Simulation summary

(001)-oriented orthorhombic Ba8IrPt2Au surface [Cmmm], Ba2Au termination above Pt and, on the other side, Pt termination above 2 Ba by r²SCAN -> γ_avg 0.52 J m⁻², azimuthally averaged mean surface stress (tensile > 0) 0.3 N/m
(001)-oriented chalcopyrite CuInSe2 surface [I-42d], a half-occupied layer of CuIn termination above 2 Se by r²SCAN -> γ_avg 0.68 J m⁻², azimuthally averaged mean surface stress (tensile > 0) 0.6 N/m
(010)-oriented orthorhombic Nb7B6C3 surface [Cmmm], NbC termination above Nb and, on the other side, NbC termination above NbC and Nb by r²SCAN -> γ_avg 1.93 J m⁻², azimuthally averaged mean surface stress (tensile > 0) 3.4 N/m
(001)-oriented tetragonal YSc4Zn5 surface [P4/mmm], Zn termination above Sc and, on the other side, Y termination above Zn by r²SCAN -> γ_avg 1.52 J m⁻², azimuthally averaged mean surface stress (tensile > 0) 1.4 N/m
(110)-oriented C15 UAl2 surface, Al termination above UAl and, on the other side, UAl termination above Al by r²SCAN -> γ_avg 1.55 J m⁻², azimuthally averaged mean surface stress (tensile > 0) 1.1 N/m
La2NiRuO6 [P21/c], (001) surface, ending in 2 O over NiRu and, on the other side, ending in La2O2 over 2 O by r²SCAN -> γ_avg 1.52 J m⁻², azimuthally averaged mean surface stress (tensile > 0) 1.5 N/m
ZnSc2S4 [Fd-3m], (100) surface, ending in half a plane of Zn over Sc2S4 by r²SCAN -> γ_avg 0.66 J m⁻², height of occupied surface states above the valence-band maximum (VBM) 0.31 eV, azimuthally averaged mean surface stress (tensile > 0) -0.1 N/m
Cu2CdSiSe2S2 [C2], (201) surface, ending in Cu over Se and, on the other side, ending in S over Si by r²SCAN -> γ_avg 0.48 J m⁻², azimuthally averaged mean surface stress (tensile > 0) 0.1 N/m
(001)-oriented tetragonal CaZn2Al2 surface [I4/mmm], Ca termination above Zn and, on the other side, Zn termination above 2 Al by r²SCAN -> γ_avg 1.24 J m⁻², azimuthally averaged mean surface stress (tensile > 0) 0.4 N/m
(0001)-oriented hexagonal TmIr3B2 surface [P6/mmm], 3 Ir termination above TmB2 and, on the other side, TmB2 termination above 3 Ir by r²SCAN -> γ_avg 2.43 J m⁻², azimuthally averaged mean surface stress (tensile > 0) 2.8 N/m
(0001)-oriented rhombohedral HgInAsSe surface [R3m], a half-occupied layer of Hg termination above As and, on the other side, a half-occupied layer of Hg termination above Se by r2SCAN+rVV10 -> γ_avg 0.79 J m⁻², azimuthally averaged mean surface stress (tensile > 0) 0.7 N/m
Ba4Al3Ge5 [P-6m2], (0001) surface, ending in AlGe over Ba, AlGe and Ba and, on the other side, ending in Ba over 2 Ge by r²SCAN -> γ_avg 0.78 J m⁻², azimuthally averaged mean surface stress (tensile > 0) 1.2 N/m
(111)-oriented cubic GdB12 surface [Fm-3m], 6 B termination above 3 B and, on the other side, 3 B termination above Gd by r²SCAN -> γ_avg 3.04 J m⁻², azimuthally averaged mean surface stress (tensile > 0) 0.7 N/m
La2Mo2O7 [Pnnm], (100) surface, ending in La over O and, on the other side, ending in O over La by r²SCAN -> γ_avg 1.83 J m⁻², azimuthally averaged mean surface stress (tensile > 0) -0.8 N/m
(110)-oriented cubic EuPt4In surface [F-43m], EuPt2In termination above 2 Pt and, on the other side, 2 Pt termination above EuPt2In by r²SCAN -> γ_avg 1.40 J m⁻², azimuthally averaged mean surface stress (tensile > 0) 2.0 N/m
(100)-oriented η-Ti3NiAl2O surface, 4 Ti termination above Ti and, on the other side, Ti termination above 2 Al by r²SCAN -> γ_avg 2.31 J m⁻², azimuthally averaged mean surface stress (tensile > 0) 1.1 N/m
(111)-oriented cubic DyPd2Sn surface [Fm-3m], Pd termination above Sn and, on the other side, Dy termination above Pd by r²SCAN -> γ_avg 1.33 J m⁻², azimuthally averaged mean surface stress (tensile > 0) 2.9 N/m
(001)-oriented monoclinic VWP4 surface [Cm], P termination above V and, on the other side, P termination above W by r²SCAN -> γ_avg 1.71 J m⁻², azimuthally averaged mean surface stress (tensile > 0) 3.3 N/m
(110)-oriented tetragonal Cd3BeTe4 surface [I-42m], CdBeTe2 termination above Te and, on the other side, Te termination above 2 Cd by r2SCAN+rVV10 -> γ_avg 0.41 J m⁻², azimuthally averaged mean surface stress (tensile > 0) 0.3 N/m
quadruple perovskite CaCu3Mn4O12 [Im-3], (100) surface, ending in 2 O over 2 O and 4 Mn and, on the other side, ending in CaCu3O4 over 2 O by r²SCAN -> γ_avg 1.51 J m⁻², height of occupied surface states above the valence-band maximum (VBM) 0.23 eV, azimuthally averaged mean surface stress (tensile > 0) 0.1 N/m
(100)-oriented cubic Mg3W2Al18 surface [Fd-3m], 2 Al termination above 4 Al (out of MgAl4) and 2 Al and, on the other side, Mg (out of MgAl4) termination above 4 Al by r²SCAN -> γ_avg 1.18 J m⁻², azimuthally averaged mean surface stress (tensile > 0) 2.4 N/m
(11-2)-oriented monoclinic ScAgAu3 surface [Cm], ScAgAu3 termination above ScAgAu3 by r²SCAN -> γ_avg 1.19 J m⁻², azimuthally averaged mean surface stress (tensile > 0) 2.2 N/m
(111)-oriented cubic Y3InO surface [Pm-3m], Y3In termination above O and, on the other side, O termination above Y3In by r²SCAN -> γ_avg 1.05 J m⁻², azimuthally averaged mean surface stress (tensile > 0) 0.3 N/m
(10-11)-oriented trigonal Ca9Sn3N2 surface [P-3m1], Ca6N2 termination above Ca and, on the other side, Ca termination above CaSn3 by r²SCAN -> γ_avg 0.83 J m⁻², azimuthally averaged mean surface stress (tensile > 0) 0.0 N/m
La4Pd3Si [Pmm2], (010) surface, ending in La2Pd2 over La2PdSi and, on the other side, ending in La2PdSi over La2Pd2 by r²SCAN -> γ_avg 1.00 J m⁻², azimuthally averaged mean surface stress (tensile > 0) 1.1 N/m
(010)-oriented orthorhombic inverse perovskite Ca3SiO surface [Pnma], a half-occupied layer of Ca termination above O and, on the other side, a half-occupied layer of Ca termination above CaSi by r²SCAN (remark: The ionisation energy lies outside the usual range, so it may be wrong) -> γ_avg 1.14 J m⁻², energy separation of unfilled surface states below the conduction-band bottom 0.21 eV, azimuthally averaged mean surface stress (tensile > 0) 0.3 N/m
NiAs-type ScTe [P63/mmc], (10-11) surface, ending in Te over Sc and, on the other side, ending in Sc over Te by r2SCAN+rVV10 -> γ_avg 0.99 J m⁻², azimuthally averaged mean surface stress (tensile > 0) 0.9 N/m
(001)-oriented tetragonal MnGaAl surface [P42/mmc], Mn termination above GaAl and, on the other side, GaAl termination above Mn by r²SCAN -> γ_avg 1.68 J m⁻², azimuthally averaged mean surface stress (tensile > 0) 1.0 N/m
EuRhGe3 [I4mm], (101) surface, ending in Ge over Ge and Rh and, on the other side, ending in Eu over Ge by r²SCAN -> γ_avg 1.11 J m⁻², azimuthally averaged mean surface stress (tensile > 0) 1.2 N/m
Cu2Al2TeSe3 [C2], (20-1) surface, ending in Cu over Se and, on the other side, ending in Se over Al by r²SCAN -> γ_avg 0.43 J m⁻², azimuthally averaged mean surface stress (tensile > 0) -0.1 N/m
Ca2PdPtSn4 [Amm2], (100) surface, ending in half a plane of Sn over Sn and CaPt and, on the other side, ending in half a plane of Sn over CaPd by r²SCAN -> γ_avg 0.79 J m⁻², azimuthally averaged mean surface stress (tensile > 0) 1.4 N/m
(110)-oriented sigma-Ta2Al surface, TaAl2 termination above Ta2Al2 and, on the other side, Ta6Al2 termination above TaAl2 by r²SCAN -> γ_avg 2.50 J m⁻², azimuthally averaged mean surface stress (tensile > 0) 1.8 N/m